We ran r2SCAN on an In atom (neighbours O at 2.14, 2.16, 2.17, 2.23, 2.28 and 2.31 Å; nearest metal Zn at 2.79 Å; 3.24 Å from the defect) at interstitial H (charge +1; as a hydroxyl; nearest metals Zn at 2.3 Å, Ga at 2.4 Å, Ga at 2.7 Å, Zn at 2.9 Å and Zn at 3.1 Å) in amorphous In-Ga-Zn oxide (In:Ga:Zn = 1:1:2) (remark: such values missed their lab check, which had only other elements; a learned potential made the glass; includes a lasting rearrangement of the glass) and found that its QCC C_Q for In-115 is -112 MHz and its electric field gradient asymmetry parameter is 0.68.
When the reaction Hf(NMe2)4 → C8H23HfN4* + H* (by C-H scission; Hf(NMe2)4 = tetrakis(dimethylamido)hafnium) at a full inhibitor layer of trichloro(propyl)silane (bound by Si(nPr)Cl3 → SiC3H7* + 3 Cl*; 1.3 per nm²), less one molecule per cell, on bare W(110) slab (1.48 nm² cell, gas at 10 Pa) is calculated with transition-state theory on r²SCAN+rVV10 (remark: not checked against measurements; the inhibitors move aside, over an unknown barrier; with estimated vibrations), the log10(net TOF / s⁻¹) at 150 °C, without competing reactions is 4.1, the log10(net TOF / s⁻¹) at 250 °C, without competing reactions is 4.1 and the log10(net TOF / s⁻¹) at 350 °C, without competing reactions is 4.0.
When substitutional Co on the Al site (Co_Al) in ruthenium aluminide (space group Pm3̄m) is calculated with PBEsol (remark: not checked against measurements; it's magnetic in only some functionals), the ΔEf relative to the most stable Co site (Ru-rich limit set by E_f = 0 for a native defect) is 0.00 eV, the ΔEf relative to the most stable Co site (Al-rich limit set by E_f = 0 for a native defect) is 2.01 eV and the formation energy relative to the most stable Co site, at the midpoint of the chemical potential range is 0.87 eV.
We ran ωB97M-V//r²SCAN+rVV10 on trifluoroacetylacetone (enol) adsorbed on α-cristobalite SiO2(101) with 2.4 OSiMe3 and 2.4 OH per nm² (coverage 0.61 per nm², intact) (remark: not checked against measurements; distant slab atoms move, so it may depend on the cell's size; one of several forms of this termination; at best metastable, as a reacted form is lower in r2SCAN+rVV10) and found that its adsorption energy (negative if bound) is -0.78 eV.
When Ga-substituted wurtzite Al₀.₆₇Sc₀.₃₃N (25% cation-site substitution) (stress-free, one quasi-random Al20Sc16Ga12N48 cell) is calculated with HSE06 (remark: not checked against measurements), the lattice parameter a is 3.275 Å and the unit-cell parameter c is 5.084 Å.
We ran CCSD(T)//ωB97X-D3(BJ) on the ionizing electron–InCl₃(PH₃) collision in the gas phase that yields the InCl₃ cation, a neutral PH₃ fragment and 2 free electrons (remark: not checked against measurements) and found that its reaction threshold energy from thermochemistry at 0 K is 11.80 eV.
We ran PBEsol on HfO₂ (polar orthorhombic Pca2₁) doped with Al on 6.25% of the cation sublattice and charge-balanced by vacancies on 1.56% of O sites ((111) film at -2% biaxial strain, one quasi-random Hf30Al2O63 cell, single domain, axis 1 the long one and 3 along the polarization as counted from fluorite) (remark: not checked against measurements; the polar phase is strongly distorted) and found that its elastic tensor component C11 is 334 GPa, its elastic tensor component C22 is 406 GPa, its elastic tensor component C33 is 414 GPa, its elastic tensor component C23 is 141 GPa, its elastic tensor component C13 is 123 GPa and its elastic tensor component C12 is 141 GPa.
We ran LAK ΔSCF on r²SCAN geometries on an O atom (neighbours In at 2.09 Å (which has 5 O), In at 2.14 Å (5 O), In at 2.22 Å (5 O), In at 2.32 Å (5 O); 2.66 Å from the defect) at an O vacancy (charge +2; the missing O was bonded to 3 In; nearest metals In at 2.3 Å, In at 2.5 Å, In at 2.7 Å, Ga at 3.2 Å and Ga at 3.6 Å) in amorphous InGaZnO4 of low density (4.75 g/cm³) (remark: not checked against measurements; a learned potential made the glass; without the cell's charged background, about 0.2 eV higher per unit of positive charge) and found that its O 1s core-level binding energy shift relative to the O average in the defect-free film is 0.56 eV.
When Sr on Hf's site in monoclinic HfO2 (space group P21/c) (net spin 0 μB at charge 0 and 1 μB at charge -1, in a metastable form at charge -1) is calculated with HSE06 (remark: one charge is never the lowest (negative U); one vibration describes it poorly; such values missed their lab check), the ħΩ (charge 0, 0/-1 configuration coordinate) is 72 meV, the Huang–Rhys factor in charge state -1, starting from the geometry of charge state 0 is 93 and the ħΩ (charge -1, 0/-1 configuration coordinate) is 42 meV.
We ran BEEF-vdW on rescaled rev-vdW-DF2 geometries on a substitutional As impurity at a lattice site 4.6 Å beneath the (101̄0) surface of Ru (remark: the same calculation in rev-vdW-DF2 missed its lab check on pure metals) and found that its substitution energy of As for Ru (As referenced to gas-phase AsH₃ minus 3/2 H₂, Ru to solid Ru) is 0.12 eV.
We ran ωB97M-V//ωB97X-D3(BJ) on gaseous HfI3⁻ (singlet, anion of: hafnium triiodide) (remark: a ground state's spin is unsure; spin-contaminated) and found that its E(triplet) − E(singlet) is 0.11 eV.
When lead-doped SnO₂ (space group P42/mnm) with 6.25% of the tin substituted (1.7×10²¹ dopant atoms/cm³) (periodic array of neutral dopants, at the undoped r2SCAN lattice, no spin-orbit coupling) is calculated with HSE06 on r²SCAN geometries (remark: not checked against measurements), the number of mobile carriers per dopant in the bands of the host is 0.00, the theoretical host bandgap before doping is 2.827 eV and the theoretical bandgap from the top of the filled bands to the bottom of the empty bands in the doped cell, on the sampled k-mesh is 2.671 eV.
When Si on Zr's site in Zr2Si (space group I4/mcm) is calculated with RPBE + dilute-defect thermodynamics (remark: not checked against measurements), the effective defect formation energy in the stoichiometric compound at low temperature is 2.31 eV.
When the gas-phase ligand exchange Rh(CH2CHCH2)3 + SiH2Cl2 → RhH(CH2CHCH2)2 + SiHCl2CH2CHCH2 is calculated with PBE0-D3(BJ)//ωB97X-D3(BJ) (remark: not checked against measurements), the ΔrH(298 K) is 3.5 kJ/mol.
We ran PBEsol on polar orthorhombic (Pca21) ZrO2 with Ca on 3.12% of the cation sites and Ta on 6.25% of the cation sites (stress-free, one quasi-random Zr29Ta2CaO64 cell) (remark: not checked against measurements) and found that its lattice parameter a is 5.256 Å, its b-axis length is 5.047 Å and its unit-cell parameter c is 5.071 Å.
When free-standing α-Al₂O₃ in the corundum structure (R3̄c, (0001) slab, thickness = 8 cation layers) (indexed on a 4.8 × 4.8 × 13.0 Å cell, with 1 × (3 O replaced by 2 N) on each face per 20 Å² cell) is calculated with LDA on r²SCAN+rVV10 geometries (remark: not checked against measurements; it may have no barrier to the lower form; only metastable), the E_surf (mean of both faces, relative to the crystal and free NH3 and H2O at 0 K) is 8.15 J m-2, the energy relative to the bulk α (corundum, R-3c) phase and free NH3 and H2O at 0 K is 1241.8 meV per cation, the energy of the substituted film plus released H₂O minus that of the bare film plus consumed NH₃, per 3 O replaced by 2 N is 7.464 eV and the vacuum-level difference ΔE_vac between the two sides (absolute value) is 1.15 eV.
When the manganese impurity atom on the (100) facet of copper (space group Fm3̄m) (unreconstructed, with the step along [011], on the vicinal (9 -1 1) surface with terraces 11.4 Å wide, one Mn per 7.6 Å of step, relative to Mn in place of a top-layer Cu atom in the terrace's middle) is calculated with r²SCAN+rVV10 on rescaled PBEsol geometries (remark: not checked against measurements; a single point with large forces left, so relaxing it would change the energy), the site energy for substitution of a step-edge Cu atom is 0.06 eV, the site energy E_site of an impurity substituting for an outermost-layer Cu atom at the bottom of the step is 0.07 eV, the site energy as a step-attached adatom (extra Cu atom referenced to the bulk) is 0.25 eV and the E_site (solute adatom on the terrace, μ_Cu = E_bulk per atom) is 0.81 eV.
We ran HSE06 on r²SCAN geometries on Si-substituted InAs (F-43m, As-site dopant fraction 6.25%, dopant concentration 1.1×10²¹ cm⁻³) (periodic array of neutral dopants, at the undoped r2SCAN+rVV10 lattice, no spin-orbit coupling) (remark: not checked against measurements) and found that its ratio of free-hole concentration to dopant concentration is 1 and its theoretical host bandgap before doping is 0.377 eV.
We ran transition-state theory on rev-vdW-DF2//r²SCAN+rVV10 on tetrakis(dimethylamido)hafnium adsorbed on a full inhibitor layer of aniline (bound by aniline + OH* → C6H6N* + H2O; 3.8 per nm²), less one molecule per cell, on disordered RuO₂ adlayer on Ru(0001) with surface OH coverage of 3.8 per nm² (model of native RuOx on Ru) (1.57 nm² cell, gas at 10 Pa) (remark: not checked against measurements; its electronic state is in doubt; one patch of a glass that a learned potential made; with estimated vibrations) and found that its log10(equilibrium coverage) of the molecularly adsorbed species at 250 °C, as a fraction of sites and with reactions neglected is -8.2.
We ran r²SCAN-D4/SMD//B3LYP-D4 on the aqueous reaction of the HF₂⁻ ion with B(OH)₂-OSi(OH)₃ (a model cluster for borosilicate glass) that breaks the B–O bond (3 further explicit waters, etchant at 1 mol/L, associative path) (remark: this method missed its lab check) and found that its Gibbs free energy of the product complex relative to the separated reactants at 25 °C is -0.5 kJ/mol.
We ran LAK on r²SCAN geometries on an O atom (bonded to 1 Ga and 2 Zn at 1.82 to 2.04 Å) in amorphous mixed oxide of indium, gallium and zinc in the atomic proportions 1:2:1 (defect-free, quenched sample 3) (remark: such values missed their lab check; a learned potential made the glass; the sign means little, as η is near 1) and found that its ¹⁷O quadrupolar coupling constant C_Q is 4.14 MHz.
When an isolated pair of neutral Ca and Ni atoms (lowest electronic state found, relative to the separate atoms) is calculated with scalar-relativistic MP2 (remark: not checked against measurements), the V(r = 0.5 Å) is 1049.5 eV, the V(r = 0.6 Å) is 545.6 eV, the V(r = 0.7 Å) is 294.5 eV, the V(r = 0.8 Å) is 168.3 eV, the V(r = 0.9 Å) is 100.4 eV and the V(r = 1 Å) is 60.59 eV.
When the gas-phase reaction InBr3(C2H4) → InBr3 + C2H4 is calculated with PBE0-D3(BJ), the d(In-C) to the leaving ligand in the reactant is 2.758 Å, the total Wiberg-Mayer bond order to the leaving ligand is 0.27, the q_Bader(leaving ligand) in the reactant is 0.11 e and the electronic dissociation energy with fragments kept at their geometries in the reactant is 66 kJ/mol.
When an In atom (bonded to 5 O; 3.43 Å from the defect) at interstitial H (charge +1; as a hydroxyl; nearest metals In at 2.6 Å, In at 2.7 Å, In at 2.8 Å, Ga at 3.0 Å and In at 3.2 Å) in amorphous In-Ga-Zn oxide (In:Ga:Zn = 10:1:1) is calculated with LAK on r²SCAN geometries (remark: such values missed their lab check, which had only other elements; a learned potential made the glass; the sign means little, as η is near 1), the QCC C_Q for In-115 is -188 MHz.